Simulation summary

* NaLaRuH6 [F-43m], +6.75% shear strain between [001] and [110]: DFT (r2SCAN) (remark: without LO-TO splitting) highest Γ-point phonon frequency 1831 cm-1
* Ni2B [No. 140], at 8 GPa: HSE12s electronic DOS in a window of about ±0.2 eV centered on the Fermi energy 0.355 states/eV per atom